| compound | functional | remark | migration barrier of the Si interstitial or interstitialcy (along [001]) [eV] |
|---|---|---|---|
| Si diffusion along the Σ13 (510)[001] symmetric tilt grain boundary in fcc Al | DFT (r2SCAN) | this method missed its lab check; may depend on the cell's width | 0.27 |